At the DFT-HSE06 level, interstitial Mn in diamond-cubic Ge (Fd-3m) (at the measured lattice, charge +2, spin 5/2, about Td symmetry, nucleus: Ge with 4 Ge at 2.45 to 2.52 Å and 1 Mn at 2.58 Å, 2.58 Å from the atom with the most spin, mean of 4 alike) (remark: the isotropic part lacks core polarization) shows a ⁷³Ge principal hyperfine coupling constant of smallest magnitude of 0.09 MHz, a ⁷³Ge hyperfine principal value A2 (ordered by magnitude) of 0.09 MHz and a largest-magnitude principal value of the ⁷³Ge hyperfine tensor of 1.55 MHz.